{"compound": "4H-SiC", "system": "S replacing C (SC), polytype 4H, site C_h, q = +2, N_def = 1E20 cm^-3, carrier scattering excluded", "method": "r2SCAN + T-matrix and Boltzmann transport", "remark": "this method missed its lab check on dopants that give free carriers; the defect's scattering is probably a little low", "lattice thermal conductivity at 300 K (perpendicular to c) [W/(m K)]": 297, "lattice thermal conductivity at 300 K (along c) [W/(m K)]": 259}